Computed values

r²SCAN run on Hf3C2N [P-3m1, #164] finished: principal plasma energy ratio ħω_p,mid/ħω_p,max = 1, α_sol (flat surface) = 51 %, luminous transmittance in daylight (10 nm film) = 59 %, −ε′/ε″ (633 nm) = 0.00, optical reflectance for 633 nm light = 29 %, polarization-dependent reflectance difference (633 nm) = 4 points